At the r2SCAN+D3(BJ) level, a two-dimensional crystal of Hf3TiS3Se5 [Pm, #6] (2 layers) shows a valence band maximum below the vacuum level of 5.91 eV. At the MS-B86bl level, the ordered GaP0.5As0.5(010) surface [P21/m, #11] (13.7 Å film) shows a valence band maximum below the vacuum level of 4.87 eV. At the revTPSS level, the (10-10) surface of K2HfH6 [P-62m] (5.4 Å film) shows a valence band maximum below the vacuum level of 3.93 eV. According to HSE06, the (11-20) surface of Cd2Zn3Se5 [R3m] (6.1 Å film) has a valence band maximum below the vacuum level of 6.25 eV.